Calculations on Ni at the Cu position (site 3 of 9) in Pd2AgCu9Sn4 (No. 6) (on 1 of 18 sublattice sites) with r²SCAN yield a lattice constant a of 4.722 Å, a lattice constant b of 4.392 Å, a lattice constant c of 11.36 Å, a mean distance from the doped site to its 12 nearest neighbours of 2.731 Å and a change in volume per atom of -0.571 %.

Calculations on Si at the vanadium position in A15 V3Pd (on 1 of 24 sublattice sites) with r²SCAN yield a lattice constant a of 4.776 Å, a mean distance from the doped site to its 14 nearest neighbours of 2.775 Å and a change in volume per atom of -0.338 %.

Calculations on Ge at the Sb position (site 3 of 5) in InGaAl3Sb5 (No. 160) (on 1 of 20 sublattice sites) with r²SCAN yield a lattice constant a of 4.389 Å, a lattice constant c of 54.11 Å, a mean distance from the doped site to its 4 nearest neighbours of 2.496 Å and a change in volume per atom of -1.185 %.

Calculations on Hg3Zn5S4Te4 (No. 6) with r²SCAN yield a lattice constant a of 7.303 Å, a lattice constant b of 4.187 Å and a lattice constant c of 13.92 Å.

With HSE06, we obtain for Al substituting for B in SrCu2B2O6 (I4/mcm) (1 in 8) (remark: not the ground state) a lattice constant a of 9.070 Å, a lattice constant c of 6.776 Å, a mean distance from the doped site to its 3 nearest neighbours of 1.677 Å and a change in volume per atom of 1.333 %.

With r²SCAN, we obtain for N substituting for P (site 3 of 3) in Ga2Al4P3As3 (Cm) (1 in 6) a lattice constant a of 20.09 Å, a lattice constant b of 3.876 Å, a lattice constant c of 6.706 Å, a mean distance from the doped site to its 4 nearest neighbours of 2.040 Å and a change in volume per atom of -5.140 %.

With r²SCAN, we obtain for Sn at the Pb position (site 1 of 4) in Pb7Se2Te5 (No. 2) (on 1 of 14 sublattice sites) a lattice constant a of 4.539 Å, a lattice constant b of 7.866 Å, a lattice constant c of 13.62 Å, a mean distance from the doped site to its 6 nearest neighbours of 3.153 Å and a change in volume per atom of -0.541 %.

Calculations on Mg2Sc3Ag3 (P-1) with r²SCAN yield a lattice constant a of 3.374 Å, a lattice constant b of 4.925 Å and a lattice constant c of 10.32 Å.